film of cubic YPt3 (100) on rutile-type RuO2 (110)
functional: r2SCAN+rVV10
ideal work of separation (W_sep): 3.15 J/m2
d_min (film–substrate): 2.14 angstrom
contact potential Vc: -1.55 eV

film of monoclinic Pd7Se2 (001) on tetragonal CuAlS2 (110)
functional: r2SCAN+rVV10
remark: this method failed a lab check: work of separation
ideal work of separation (W_sep): 1.27 J/m2

Pm-3m TiRe(111) on R-3 MgTiO3(0001)
functional: r2SCAN+rVV10 with HSE06 band edges
remark: this method failed a lab check: a barrier's change between two metals on one substrate
Schottky barrier Φn: 0.98 eV
Schottky barrier Φp: 4.28 eV

C-doped IrSi(001)/Si(111) interface (C on Si site), 1.3×10¹⁴ atoms/cm²
functional: DFT-HSE06
remark: another sort of site lies lower; an idealized interface; the same calculation in r2SCAN failed its lab check
n-type Schottky barrier ΦBn: 0.88 eV
ΦBp: 0.27 eV

film of tetragonal AuI (001) on tetragonal SrHBr (001)
functional: r2SCAN+rVV10
ideal work of separation (W_sep): 0.23 J/m2
d_min (film–substrate): 3.98 angstrom
interface dipole potential: -0.56 eV

Si-terminated A15-structured Mo3Si (110)–AgMg (110) interface
functional: r2SCAN+rVV10
separation work: 2.19 J/m2
work of adhesion (lesser of the work of separation and twice the metal surface energy): 2.18 J/m2
wetting angle θ: 0 degrees
interface distance d_int: 1.87 angstrom

ZrIr3/4H-SiC (0001) interface
functional: DFT-r2SCAN
interfacial energy γ: 1.25 J/m2

Mo(110) on ZnO(11−20) (wurtzite structure)
functional: r2SCAN+rVV10
interface distance d_int: 1.33 angstrom